the first transition state for acid hydrolysis with H3O⁺ of the SiGe cluster model Si(GeH3)2(OH)-GeH3 at its Si-Ge bond, in water (3 further explicit waters, etchant at 1 mol/L, direct path with no adduct; at this point: Si-O forms, Si-Ge breaks and H transfer) was studied in B3LYP-D4/C-PCM, where its Si-Ge bond distance (bond to the leaving group) equals 3.392 Å, its imaginary frequency magnitude equals 48 cm^-1, its internuclear distance of the nascent Si–O bond equals 1.709 Å and its angle θ between the incipient bond and the bond to the leaving group (LG) equals 173 °.
Within B3LYP-D4/C-PCM, transition state 2 for aqueous-phase rupture of the Si–Ge bond by H₂O with H3PO4 assistance in a Si(OH)3-GeH3 cluster representing SiGe (3 further explicit waters, etchant at 1 mol/L, associative path; at this point: Si-Ge breaks and H transfer) is found to have a Si-Ge bond distance (bond to the leaving group) of 2.993 Å and an imaginary frequency magnitude of 137 cm^-1.
Within B3LYP-D4/C-PCM, the first intermediate on the H3O⁺ acid-hydrolysis route for aqueous cleavage of the Si–Ge bond of Si(OH)3–GeH3 (cluster model of SiGe) (3 further explicit waters, etchant at 1 mol/L, associative path; at this point: adduct) is found to have a Si-Ge bond distance (bond to the leaving group) of 2.392 Å.
transition state 2 for aqueous-phase rupture of the Si–Ge bond by H₂O with H3PO4 assistance in a SiH(GeH3)(OH)-GeH3 cluster representing SiGe (3 further explicit waters, etchant at 1 mol/L, direct path with no adduct; at this point: 2 H transfers) was studied in B3LYP-D4/C-PCM, where its Si-Ge bond distance (bond to the leaving group) equals 4.184 Å and its imaginary frequency magnitude equals 1271 cm^-1.
the third saddle point along the reaction coordinate for Si–Ge cleavage by HF2⁻ in water (SiGe modeled as a SiF3-Ge(GeH3)3 cluster) (3 further explicit waters, etchant at 1 mol/L, associative path; at this point: Si-Ge breaks) was studied in B3LYP-D4/C-PCM (remark: the vibrations don't confirm a saddle), where its Si-Ge bond distance (bond to the leaving group) equals 3.621 Å and its imaginary frequency magnitude equals 24 cm^-1.